## AlIn3P4 (space group P-43m)
WC results
average volume per atom: 24.0 Å^3/atom

## monoclinic HfTiSi2 (space group #11)
PET-OMat-S (machine-learned potential) results
average volume per atom: 16.1 Å^3/atom

## tetragonal Hf5CN4 (space group #87)
PET-OMAD-S (machine-learned potential) results
average volume per atom: 11.5 Å^3/atom

## tetragonal ZnCdHg2S4 (space group #111)
optB88-vdW results
average volume per atom: 24.7 Å^3/atom

## rhombohedral Li2TaNbO6 (space group #146)
SevenNet-0 (machine-learned potential) results
average volume per atom: 11.0 Å^3/atom

## InGaSeTe (space group Pm)
PET-OMat-S+D3(BJ) (machine-learned potential) results
average volume per atom: 29.6 Å^3/atom

## monoclinic In3GaN4 (space group #6)
GFN1-xTB (tight binding) results
average volume per atom: 16.1 Å^3/atom

## CdPt3 (space group Pm-3m)
DFT (PBEsol) results
average volume per atom: 15.8 Å^3/atom